Computed values

Formula & Space group & Functional & Density of states effective mass for electrons [m0] & Effective DOS Nc (T = 300 K) [cm^-3] & Energy separation to the next conduction band of the same spin [eV] & mh* [m0] & mh* (DOS) [m0] & Effective valence band density of states (300 K) [cm^-3] \\
\hline
Ac3CuAl2O9 & P-3m1 & r²SCAN & 1.8 & 6.2e+19 & 0.23 & 1.6 & 2.7 & 1.1e+20 \\